## TiN(111) bearing a full monolayer of O on the next N sites, one third of them capped with H, vs. amorphous SiO₂ at 4.1 OH/nm², initial uptake of bis(cyclopentadienyl)dimethylhafnium with no inhibitor, precursor at 10 Pa
transition-state theory on r²SCAN+rVV10 (no better than guessing on published processes) results
remark: this method missed its lab check on sticking probabilities; first steps on ideal surfaces, not a film's selectivity; one patch of a glass that a learned potential made; the slab has a lower form; this approach missed its lab check on selectivity; uptake on oxidised TiN may be too high
log10(rate on oxidised TiN / rate on SiO₂) at 150 °C: -2.7
log10(rate on oxidised TiN / rate on SiO₂) at 250 °C: -3.2
log10(rate on oxidised TiN / rate on SiO₂) at 350 °C: -3.2